First-principles data

Formula & Space group & Case & Theory & Remark & Result \\
\hline
B-doped wurtzite Ga$_{0.75}$Sc$_{0.25}$N with B on 2.08% of cation sites & - & zero stress, single Ga$_{35}$Sc$_{12}$BN$_{48}$ SQS, monodomain state & LDA & not checked against measurements & elastic constant C11 306 GPa; elastic constant C12 149 GPa; elastic constant C13 127 GPa; elastic constant C33 269 GPa; elastic constant C44 81 GPa \\
gaseous SnH3(CF3) & - & name: trihydrido(trifluoromethyl)tin & ωB97M-V//ωB97X-D3(BJ) & - & share of the extra electron's orbital in the relaxed anion that lies outside the free atoms' occupied shells 6 %; root-mean-square radius of the extra electron's orbital in the relaxed anion 2.1 Å \\
amorphous Ta$_{2}$O$_{5}$ with 4.7 OH/nm² & - & HfCl4 adsorbed on a full inhibitor layer of bis(dimethylamino)dimethylsilane (bound by SiMe2(NMe2)2 + H* → SiC4H12N* + C2H7N; 3.1 per nm²), in-plane cell area 1.27 nm², pressure of the gas 10 Pa & transition-state theory on ωB97M-V//r2SCAN+rVV10 & not checked against measurements; one patch of a glass that a learned potential made; the slab has a lower form; with estimated vibrations & log10 of the equilibrium fractional coverage by the intact molecule, ignoring reactions (250 °C) -8.8 \\
gas-phase reaction Co(CO)2(NO)(NMe3) → Co(CO)2(NO) + NMe3 & - & - & ωB97M-V//PBE0-D3(BJ) & this method missed its lab check; spin-contaminated & bond dissociation enthalpy at 298 K 105.3 kJ/mol; Gibbs energy of reaction at 298 K and 1 bar 53 kJ/mol; Gibbs energy of reaction at 500 K and 1 bar 15 kJ/mol; Gibbs energy of reaction at 700 K and 1 bar -22 kJ/mol \\
aqueous-phase hydrolysis of the Si-C linkage by H$_{3}$O⁺ in the Si(NH$_{2}$)$_{3}$-CH$_{2}$SiH$_{3}$ cluster representing SiCN & - & 3 extra explicit H2O, [etchant] = 1 M, associative pathway & ωB97M-V/SMD//B3LYP-D4 & this method missed its lab check; probably overstates the barrier, as another protonated group would leave first & Gibbs energy barrier at 25 °C (largest rise from the reactants or any minimum reached first) 142.6 kJ/mol; log10 of the Eyring rate per bond in s⁻¹ (25 °C, 1 mol/L of etchant) -12.2; log10 of the second-order Eyring rate constant per bond in L mol⁻¹ s⁻¹ (25 °C, dilute limit) 3.4 \\
charge-compensated Ta-doped polar orthorhombic HfO$_{2}$ (Pca2_1) with Ta on 12.5% and vacancies on 3.12% of the cation sites & - & 0 GPa, Hf$_{27}$Ta$_{4}$O$_{64}$ quasirandom supercell, single configuration & r²SCAN & - & mean static permittivity (at fixed strain) 23.7; static permittivity along the long axis a (at fixed strain) 20.6; static permittivity along b (at fixed strain) 26.4; static permittivity along the polar axis c (at fixed strain) 24.1 \\
gaseous La(SH)3⁻ & - & doublet, anion of: tris(sulfanyl)lanthanum & ωB97X-D3(BJ) & - & Hirshfeld charge on the La atom 0.23 e; least positive Hirshfeld charge on one sulfanyl ligand -0.41 e; most positive Hirshfeld charge on one sulfanyl ligand -0.40 e; Hirshfeld spin population on the La atom 0.89; lowest Hirshfeld spin population on one sulfanyl ligand 0.02; highest Hirshfeld spin population on one sulfanyl ligand 0.05 \\
surface decomposition of AlClF* to AlF* + Cl* on the Al termination of Al$_{3}$Ti(110) & - & - & rev-vdW-DF2 & this method puts whole depositions too far uphill & reaction energy (each species adsorbed separately) 0.45 eV \\
one cadmium atom on an unsupported, defect-free monolayer of 1H-MoSe$_{2}$ & - & at the energy maximum along the penetration reaction coordinate & r2SCAN+rVV10 & - & deformation energy of the sheet 6.07 eV \\
In-Ga-Zn oxide (amorphous, 10:1:1 metal atomic ratio) & - & O atom (bonded to 2 In and 1 Zn at 1.94 to 2.14 Å), melt-quench model no. 4, without defects & r2SCAN with semicore states & such values missed their lab check; a learned potential made the glass & quadrupole coupling C_Q of ¹⁷O 4.07 MHz \\
carbon & Fd$\bar{3}$m, No. 227 & iron interstitial (Fe$_{i}$), q = -2 & r2SCAN + T-matrix & not checked against measurements & resonant phonon-scattering frequency 8.1 THz \\
a Si vacancy near the interface of pseudomorphic Si0.5Ge0.5 on Si(001) & - & 2.0 Å into the Si from interface 1, at a site bonded to 4 Si & HISS & one site in one model; shallow levels aren't counted; a nearby site is lower; a lower state of another sort isn't counted & stable charge with the Fermi level at the VBM of Si0.5Ge0.5 0.00 e; stable charge with the Fermi level at the CBM of Si0.5Ge0.5 -2 e \\
OH- and H-passivated Si(100)-2×1 (one of each per dimer, OH lining one side of the row and H the other) & - & surface O atom (bonded to H and Si, and to B of the adsorbate; level with the adsorbate-free surface's top heavy atom) beside intact adsorbed BH3, at a coverage of 0.85/nm² & r2SCAN+rVV10 & - & bond length O-H 0.97 Å; bond length O-Si 1.73 Å; bond length O-B (to the adsorbate) 1.62 Å \\
the gas-phase ion-pair formation e⁻ + Zn(SH)2 → Zn(SH)⁺ + SH⁻ + e⁻ & - & - & B2GP-PLYP-D3(BJ)//ωB97X-D3(BJ) & not checked against measurements & thermochemical threshold energy at 0 K 9.47 eV \\
dried a-SiO$_{2}$ with strained, exposed Si atoms and 1.4 free OH groups per nm² & - & C atom (in C6H10; bonded to 3 H and C; one of 2 alike) of reacted 3-hexyne (inserted into a surface Si-O bond), at a coverage of 0.69/nm² & r2SCAN ΔSCF on r2SCAN+rVV10 geometries & its lab check passed, but had no case like this; one small patch, and a learned potential made the glass; the surface is metastable, as it has a lower form; other products may be lower & core-level C 1s binding energy (from the vacuum level of the adsorbate-free surface, calibrated to one measured line) 290.44 eV \\
AlCl3 on hydroxylated m-ZrO2 (-111) with 2.3 on-top OH, 2.3 bridging OH and 2.3 co-adsorbed H2O molecules per nm² & - & molecular adsorption, coverage 0.75 nm⁻² & rev-vdW-DF2//r2SCAN+rVV10 & not checked against measurements; distant slab atoms move, so it may depend on the cell's size; a bond of the surface opens & adsorption energy (against half a free Al2Cl6 molecule) -2.36 eV \\
an O vacancy in amorphous In-Ga-Zn oxide (In:Ga:Zn = 1:3:6) & - & mean over sites & DD-PBE0 & a learned potential made the glass; not checked against measurements; in r2SCAN it would probably ionise first at most sites; a larger cell would probably lower r2SCAN's barrier at most sites & lowest single-hop barrier (charge 0, the vacancy moves) 1.75 eV \\
aluminum nitride & - & nitrogen vacancy defect (Vac$_{N}$), spin magnetic moments of 0 and 1 μB in charge states +1 and 0, respectively & HISS & such barriers missed their lab check, and real ones can be far lower & Marcus capture barrier (electron capture at charge +1) 0.14 eV \\
m-Hf$_{0.5}$Zr$_{0.5}$O$_{2}$ (P21/c) & - & 0% biaxial strain relative to the polar phase's (011) plane, lowest-energy orientation for this phase, one Hf$_{16}$Zr$_{16}$O$_{64}$ SQS cell & r2SCAN+rVV10 & - & density 7.689 g/cm³; effective polar phonon frequency 294 cm-1 \\
the (332)[1-10] symmetric tilt grain boundary in C11b MoSi2 & - & - & r2SCAN + Landauer transport & this method missed its lab check on pure metals' clean boundaries; sensitive to the cell, as the crystal has few channels & specific resistance 16.7 fΩ m²; mean electron reflection probability 66.4 %; Landauer conductance per area 0.03972 ×10¹⁵ S/m² \\
TiAlN$_{2}$ & I4$_{1}$/amd, No. 141 & F trapped at a vacancy of Ti, F next to 2 Ti and 5 N and 1 Al, one Al atom moved from its own site to a site of Ti & PBEsol on rescaled r2SCAN geometries & not checked against measurements; the lone vacancy reconstructs, with one Al atom moved from its own site to a site of Ti & binding energy of interstitial F to the vacancy (positive if they attract, without zero-point energy) 1.30 eV; binding energy of interstitial F to the vacancy (positive if they attract, with zero-point energy from r2SCAN) 1.29 eV \\
Ce-doped o-HfO$_{2}$ (Pca2₁) at 12.5% cation substitution with clustered dopants & - & unstrained Hf$_{28}$Ce$_{4}$O$_{64}$ supercell & LDA & not checked against measurements & Hill bulk modulus 233 GPa; Hill shear modulus 109 GPa \\
amorphous InZnO_x (In/Zn = 1/5) & - & Zn atom (bonded to 5 O; 3.96 Å from the defect) at interstitial H (charge -1; as H on metal; nearest metals Zn at 1.7 Å, Zn at 1.7 Å, In at 2.7 Å, In at 3.0 Å and Zn at 3.0 Å) & r²SCAN & not checked against measurements; a learned potential made the glass; usually not the lowest form at this charge; without the cell's charged background, about 0.2 eV higher per unit of positive charge; with the core hole its sign may differ & initial-state Zn 1s binding-energy shift (relative to its element's mean in the defect-free film) -0.05 eV; initial-state Zn 1s binding-energy shift (relative to the same atom without the defect) -0.04 eV \\
gaseous CH3NCNCH3 & - & 10 Pa mixed with 100 Pa of N$_{2}$ & unimolecular rate theory on ωB97M-V//PBE0-D3(BJ) & this method missed its lab check on main-group rates; faster routes may be missing & log10 of an upper bound on the total one-step unimolecular decomposition rate in s⁻¹ (100 °C) -22.6; log10 of an upper bound on the total one-step unimolecular decomposition rate in s⁻¹ (200 °C) -13.9; log10 of an upper bound on the total one-step unimolecular decomposition rate in s⁻¹ (300 °C) -8.3; log10 of an upper bound on the total one-step unimolecular decomposition rate in s⁻¹ (400 °C) -4.4; temperature at which an upper bound on the total one-step unimolecular decomposition rate reaches 0.01 s⁻¹ 485 °C \\